Computed values

At the OFR2 level, the point defect Ge_Sn in SnIn3AuSb (Pmm2) (1/4 substitution) shows a density of states within about 0.4 eV of the Fermi energy of 0.489 states/eV per atom.
At the DFT (PBEsol) level, ZnTi3N (R-3m) shows a density of states within about 0.4 eV of the Fermi energy of 0.689 states/eV per atom.